MACE-MPA-0 (machine-learned potential) gives MgCoGe2N4 in Cm a minimum optical phonon frequency ω$_{min}$ at the Γ point (imaginary modes negative) of -208.6 cm-1.
MACE-MPA-0 (machine-learned potential) predicts that β-LiAl in Fd-3m (-1% biaxial strain in the (111) plane) has a minimum optical phonon frequency ω$_{min}$ at the Γ point (imaginary modes negative) of 255.4 cm-1.
PET-OMat-S (machine-learned potential) gives cubic RuTe$_{2}$ (under biaxial strain of +1% in the (001) plane) a minimum optical phonon frequency ω$_{min}$ at the Γ point (imaginary modes negative) of 89.98 cm-1.
PET-OMat-S (machine-learned potential) predicts that Pd$_{5}$CoGe$_{3}$ in No. 38 has a minimum optical phonon frequency ω$_{min}$ at the Γ point (imaginary modes negative) of 56.51 cm-1.
PBEsol predicts that Y$_{5}$GaN$_{6}$ in No. 187 has a minimum optical phonon frequency ω$_{min}$ at the Γ point (imaginary modes negative) of 17.70 cm-1.
PET-OMat-S (machine-learned potential) predicts that In2NiSn in P4/mmm has a minimum optical phonon frequency ω$_{min}$ at the Γ point (imaginary modes negative) of -50.19 cm-1.
MACE-MPA-0 (machine-learned potential) predicts that ZnHg$_{3}$SeTe$_{3}$ in No. 123 has a minimum optical phonon frequency ω$_{min}$ at the Γ point (imaginary modes negative) of -107.8 cm-1.
PET-OMat-S (machine-learned potential) gives MgCuN in No. 216 a minimum optical phonon frequency ω$_{min}$ at the Γ point (imaginary modes negative) of 100.5 cm-1.